Q: What does r2SCAN give for La3Ag4Al2 [C2/m]?
A: The average Bader volume per La atom is 23.8 Å³, the average Bader volume per Ag atom is 27.6 Å³ and the average Bader volume per Al atom is 19.1 Å³.

Task: estimate the r2SCAN result for double perovskite Sr2LuIrO6.
Answer: 46 component of the elastic stiffness tensor in Voigt notation 0.6 GPa

Q: What does r2SCAN give for Zn3GaB6PO12 [R3m]?
A: The electron effective mass m* is 0.61 m_0.

Task: estimate the r2SCAN result for silicon pyrophosphate (SiP2O7) [P63/m].
Answer: 11 component of the elastic stiffness tensor in Voigt notation 182 GPa, 12 component of the elastic stiffness tensor in Voigt notation -5.5 GPa, 13 component of the elastic stiffness tensor in Voigt notation 53.9 GPa, 33 component of the elastic stiffness tensor in Voigt notation 371 GPa and 44 component of the elastic stiffness tensor in Voigt notation 48.4 GPa